Simulation summary

compound	symmetry	system	experimental value	method	remark	result
Hg₂AgBSe₄	I-4, tetragonal	-	-	PET-OMat-S (machine-learned potential)	-	volume 25.0 Å³/atom
ZrO₂	Pca2₁, orthorhombic	sheared by +2.4% between the [001] and [010] axes	unstrained ZrO2 (monoclinic, P21/c): highest zone-centre phonon = 757 cm⁻¹ (highest Raman-active mode, Raman spectroscopy)	PBEsol	without LO-TO splitting	ω_max(Γ) 712 cm^-1
AgMgRbTe₂	I-4m2, tetragonal	uniaxially strained by -1% along [001]	-	r²SCAN	-	lowest zone-centre optic mode frequency (negative when imaginary) 44.84 cm^-1; average ε_∞ 5.419; orientationally averaged refractive index in the long-wavelength limit 2.328
Al₅RhCa	P4/mmm, tetragonal	-	-	PBEsol	-	volume 17.9 Å³/atom